DFT results

| Compound | Symmetry | Method | Energy gain of the most stable altermagnetic configuration over the lowest non-altermagnetic one [meV per magnetic atom] |
|---|---|---|---|
| La3Ni2IrO9 | C2/c | r²SCAN+U | -0.2 |
| SrCu2O3 | I4_1/amd | r²SCAN+U | -7.7 |